First-principles data

MgO(100) (clean surface), surface Mg atom (bonded to 5 O, and to N of the adsorbate; 0.1 Å above the adsorbate-free surface's top heavy atom; one of 3 alike) beside intact adsorbed Zr(NEtMe)4, surface coverage 0.71 nm⁻²
functional: PBEsol ΔSCF on r2SCAN+rVV10 geometries
remark: its lab check passed, but had no case like this
Mg 2p3/2 binding energy shift relative to the substrate peak: 0.41 eV

pristine Ru(0001), Mg atom (bonded to 2 C, and to 4 Ru of the surface) of intact adsorbed MgCp2, surface coverage 0.99 nm⁻²
functional: PBEsol ΔSCF on r2SCAN+rVV10 geometries
remark: not checked against measurements; partly dissociated, with a bond stretched by over 18%
core-level Mg 2p3/2 binding-energy shift (relative to Mg bonded to 10 C in gaseous MgCp2, after adding the adsorbate-free surface's work function): -1.69 eV